First-principles data

trigonal B3PAsSb (space group P3m1, no. 156) by LAK → E_form 0.1 eV/atom
Na2Li2Cl3Br (space group P4/mmm) by DFT-PBEsol → E_form -1.8 eV/atom
orthorhombic LaLuIr4B4N2 (space group Cmmm, no. 65) by DFT (LDA) (remark: doubtful: it includes the strain energy of another functional's geometry) → E_form -1.0 eV/atom
monoclinic In2Ga2PSbAsN (space group Pm, no. 6) by DFT (r2SCAN) → E_form -0.1 eV/atom
rhombohedral Cd6HgSe3Te4 (space group R3m, no. 160) by r2SCAN+SOC (remark: doubtful: it includes the strain energy of another functional's geometry) → E_form -0.6 eV/atom
orthorhombic InGa5As6 (space group Pmm2, no. 25) by PET-OMat-S (machine-learned potential) → E_form -0.3 eV/atom
InGa4Sb5 (space group I-4) by DFT (r2SCAN) → E_form -0.2 eV/atom
Ag4RhNi (space group I422) by PET-OMat-S (machine-learned potential) → E_form 0.3 eV/atom
Ba2SiS4 (space group P21/m) by DFT-PBEsol → E_form -1.7 eV/atom
trigonal PbZn3S3Te (space group P3m1, no. 156) by DFT (LDA) (remark: doubtful: it includes the strain energy of another functional's geometry) → E_form -0.5 eV/atom
Sn4ZrS9Te (space group P3m1) by DFT (LDA) (remark: doubtful: it includes the strain energy of another functional's geometry) → E_form -0.7 eV/atom
Nb2Ru2CN3 (space group P2/m) by DFT-PBEsol → E_form -0.3 eV/atom
monoclinic K2H2SSe (space group Pm, no. 6) by RPA@r2SCAN → E_form -0.9 eV/atom
monoclinic ordered In0.5Ga0.5AlBSb3 (space group Cm, no. 8) by r2SCAN+SOC (remark: doubtful: it includes the strain energy of another functional's geometry) → E_form 0.1 eV/atom
tetragonal In2SnF4 (space group I4/mmm, no. 139) by r2SCAN+rVV10 → E_form -2.0 eV/atom
hexagonal SrSiTeO6 (space group P-6c2, no. 188) by mBEEF → E_form -2.4 eV/atom